optB86b-vdW predicts that NbSe2I2 (C2/m) has a volumetric mass density of 5.60 g/cm^3 and an E_compound − E_competing phases of -18 meV atom⁻¹. HSE gives Cd3SiO5 (P-43m) a formation energy per atom of -1.63 eV per atom.